[HSE06] Si, substitutional Se complexed with substitutional Pt (Se_{Si}–Pt_{Si}), charge +1, spin 1/2, about C1 symmetry, nucleus: Pt with 3 Si at 2.32 to 2.34 Å and 1 Se at 2.52 Å, part of the defect and with the most spin (remark: transition-metal guests' couplings missed their lab check; sensitive to the k-mesh; much of the isotropic part may be the PAW potential's error; rough, as it's sensitive to the k-mesh; the orbital term is left out, and may be large): ¹⁹⁵Pt isotropic hyperfine constant = -301 MHz